DFT results

rev-vdW-DF2 run on HBr on clean CoSi2(111) with a Si-Co-Si trilayer termination, coverage 0.91 per nm², reacted: split into Br (on Co and Si) and H (on Co), 1 Br-H bond opened (remark: not checked against measurements; other products may be lower) finished: E_ads for reactive adsorption from the gas phase (negative if exothermic) = -1.68 eV
r2SCAN+rVV10 run on GeCl4 on the hydroxylated (-111) facet of monoclinic-phase HfO2 bearing both terminal (2.3 nm⁻²) and bridging (2.3 nm⁻²) OH, coverage 0.76 per nm², reacted: split into GeCl3 (on Hf and O) and Cl (on Hf), 1 Ge-Cl bond opened (remark: not checked against measurements; other products may be lower) finished: E_ads for reactive adsorption from the gas phase (negative if exothermic) = -2.00 eV
ωB97M-V//r2SCAN+rVV10 run on HI on am-Al2O3 with a surface OH concentration of 7.2×10¹⁴ cm⁻², coverage 0.90 per nm², reacted: split into I (unbound) and H (on O), 1 I-H bond opened (remark: not checked against measurements; one small patch, and a learned potential made the glass; the surface is metastable, as it has a lower form; other products may be lower) finished: E_ads for reactive adsorption from the gas phase (negative if exothermic) = -1.45 eV
ωB97M-V//r2SCAN+rVV10 run on HfI4 on a Si(100)-(2×1) slab whose dimer atoms each carry one Cl, coverage 0.85 per nm², reacted: split into HfClI3 (with Cl from the surface, unbound) and I (on Si), 1 Hf-I bond opened (remark: not checked against measurements; other products may be lower) finished: E_ads for reactive adsorption from the gas phase (negative if exothermic) = -0.73 eV
rev-vdW-DF2 run on Zr(NMe2)4 adsorbed on TiN(111), with a full layer of O in the places of the next N, and H on one O in three, coverage 0.62 per nm², reacted: ZrC8H26N4 (with H2 from the surface, on O) (remark: not checked against measurements; an idealized termination; other products may be lower) finished: E_ads for reactive adsorption from the gas phase (negative if exothermic) = -3.36 eV
RPBE-D3//r2SCAN+rVV10 run on HfCp(NMe2)3 adsorbed on amorphous SiO2 with 4.1 OH per nm², coverage 0.69 per nm², reacted: HfC11H24N3 (with H from the surface, on O) (remark: the same calculation in r2SCAN+rVV10 missed its lab check; one small patch, and a learned potential made the glass; the surface is metastable, as it has a lower form; other products may be lower) finished: E_ads for reactive adsorption from the gas phase (negative if exothermic) = -2.48 eV
rev-vdW-DF2 run on MeCHO adsorbed on Co(0001), with a full layer of H in fcc hollows, coverage 1.19 per nm², reacted: C2H5O (with H from the surface, on Co) (remark: not checked against measurements; other products may be lower) finished: E_ads for reactive adsorption from the gas phase (negative if exothermic) = -0.75 eV
r2SCAN+rVV10 run on SnMe(NMe2)3 adsorbed on bare Cu(111), coverage 0.67 per nm², reacted: split into SnC5H15N2 (on Cu) and C2H6N (on Cu), 1 Sn-N bond opened (remark: this method missed its lab check; other products may be lower) finished: E_ads for reactive adsorption from the gas phase (negative if exothermic) = -2.84 eV
r2SCAN+rVV10 run on XeF2 on clean anatase TiO2(101), coverage 0.86 per nm², reacted: split into Xe (unbound) and 2 × F (on Ti), 2 Xe-F bonds opened (remark: not checked against measurements; other products may be lower) finished: E_ads for reactive adsorption from the gas phase (negative if exothermic) = -1.88 eV
rev-vdW-DF2 run on AlMe2Cl adsorbed on bare C54-TiSi2(001), coverage 0.64 per nm², reacted: its Cl on 1 Ti, 2 of its C on 1 Ti, its Al on 2 Si and 2 Ti, 2 of its H on 1 Ti, inserted into a surface bond, and in the surface 2 Si-Si and 2 Si-Ti bonds opened and 1 Si-Ti and 1 Si-Si bonds formed (remark: not checked against measurements; the thin slab distorts; counts from the monomer, though the vapour can be largely dimers; the surface is metastable, as it has a lower form; other products may be lower) finished: E_ads for reactive adsorption from the gas phase (negative if exothermic) = -2.18 eV
rev-vdW-DF2//r2SCAN+rVV10 run on NH3 adsorbed on hydroxylated rutile SnO2(110), with 4.7 terminal OH and 4.7 bridging OH per nm², coverage 0.78 per nm², reacted: NH4 (with H from the surface, unbound) (remark: not checked against measurements; depends on the slab's thickness; other products may be lower) finished: E_ads for reactive adsorption from the gas phase (negative if exothermic) = -0.63 eV
rev-vdW-DF2//r2SCAN+rVV10 run on trimethylgallium (TMG) on pristine GaAs(110), coverage 0.74 per nm², reacted: split into GaC2H6 (on As) and CH3 (on Ga), 1 Ga-C bond opened (remark: the same calculation in r2SCAN+rVV10 missed its lab check; other products may be lower) finished: E_ads for reactive adsorption from the gas phase (negative if exothermic) = -1.14 eV
r2SCAN+rVV10 run on trimethyl(pyrrolidino)silane adsorbed on bare α-MoO3(010), coverage 0.77 per nm², reacted: its Si on 1 O, rearranged, and in the adsorbate 1 Si-C bond opened and 1 C-N bond formed (remark: not checked against measurements; electrons probably enter the slab's conduction band, so it's sensitive to the cell and method; other products may be lower) finished: E_ads for reactive adsorption from the gas phase (negative if exothermic) = -2.46 eV
r2SCAN+rVV10 run on NH2/θ-TaN(0001) with a full monolayer of NH on the next-layer N positions, coverage 1.12 per nm², reacted: NH3 (with H from the surface, unbound) (remark: not checked against measurements; an idealized termination; other products may be lower) finished: E_ads for reactive adsorption from the gas phase (negative if exothermic) = -1.83 eV
rev-vdW-DF2 run on SiH2(NEt2)2 adsorbed on bare Ru(0001), coverage 0.63 per nm², reacted: split into SiC8H20N2 (on Ru) and 2 × H (on Ru), 2 Si-H bonds opened (remark: the same calculation in r2SCAN+rVV10 missed its lab check; other products may be lower) finished: E_ads for reactive adsorption from the gas phase (negative if exothermic) = -3.91 eV
RPBE-D3//r2SCAN+rVV10 run on MoO2Cl2 on clean β-Ga2O3(010), coverage 0.73 per nm², reacted: split into MoO2Cl (on Ga and O) and Cl (on Ga), 1 Mo-Cl bond opened (remark: not checked against measurements; the surface is metastable, as it has a lower form; other products may be lower) finished: E_ads for reactive adsorption from the gas phase (negative if exothermic) = -3.55 eV
r2SCAN+rVV10 run on ClF3 adsorbed on the fluorinated wurtzite ZnO(10-10) surface with a surface F density of 11.9 nm⁻², coverage 0.75 per nm², reacted: split into F2Cl (on O and Zn) and F (on Zn), 1 Cl-F bond opened (remark: not checked against measurements; the surface is metastable, as it has a lower form; other products may be lower) finished: E_ads for reactive adsorption from the gas phase (negative if exothermic) = -1.68 eV
vdW-DF2 run on HfCp2Me2 adsorbed on Mo(110), with half a layer of O in threefold hollows (2×1), coverage 0.89 per nm², reacted: split into HfC11H13 (on O) and CH3 (on Mo), 1 Hf-C bond opened (remark: not checked against measurements; other products may be lower) finished: E_ads for reactive adsorption from the gas phase (negative if exothermic) = -1.41 eV
rev-vdW-DF2//r2SCAN+rVV10 run on H2S adsorbate on hexagonal La2O3(0001) bearing 10.0 OH per nm² from hydroxylation, coverage 0.83 per nm², reacted: split into SH (on La) and H (on O), 1 S-H bond opened (remark: not checked against measurements; one of several forms of this termination; the surface is metastable, as it has a lower form; other products may be lower) finished: E_ads for reactive adsorption from the gas phase (negative if exothermic) = -1.14 eV
rev-vdW-DF2 run on SiH(NMe2)3 adsorbed on Ir(111), with a quarter layer of O in fcc hollows (2×2), coverage 0.98 per nm², reacted: its Si on 1 O, 1 of its N on 1 Ir, rearranged, and in the adsorbate 1 Si-H bond opened and 1 N-H bond formed, and in the surface 3 Ir-O bonds opened and 1 Ir-O bond formed (remark: not checked against measurements; other products may be lower) finished: E_ads for reactive adsorption from the gas phase (negative if exothermic) = -3.29 eV
rev-vdW-DF2//r2SCAN+rVV10 run on ZnMe2 adsorbed on Si0.5Ge0.5(100)-(2×1), with one H on each dimer atom, coverage 0.82 per nm², reacted: split into ZnCH3 (on Ge) and CH3 (on Si), 1 Zn-C bond opened (remark: not checked against measurements; one random arrangement of the alloy; other products may be lower) finished: E_ads for reactive adsorption from the gas phase (negative if exothermic) = -0.69 eV
RPBE-D3//r2SCAN+rVV10 run on Hacac (enol) on bare GaN(10-10), coverage 1.01 per nm², reacted: split into C5H7O2 (on Ga) and H (on N), 1 O-H bond opened (remark: not checked against measurements; other products may be lower) finished: E_ads for reactive adsorption from the gas phase (negative if exothermic) = -3.03 eV
RPBE-D3//r2SCAN+rVV10 run on ClF3 on clean MgO(100), coverage 0.71 per nm², reacted: split into F2Cl (on Mg) and F (on Mg), 1 Cl-F bond opened (remark: not checked against measurements; other products may be lower) finished: E_ads for reactive adsorption from the gas phase (negative if exothermic) = -1.62 eV